lone Mo adatom on the Ga-alloyed Al(111) surface, with Ga in 25% of top-layer sites by r²SCAN+rVV10 (remark: the adatom is metastable, as it's lower once it enters or rearranges the surface; functionals disagree on its spin; the added element's arrangement is assumed) => shortest distance to an Ga atom at the most stable adsorption site 2.47 Å, vertical distance above the outermost atom of the clean surface, at the minimum-energy site 1.63 Å, absolute Hirshfeld spin moment of the adatom at its most stable site 2.53 Bohr magnetons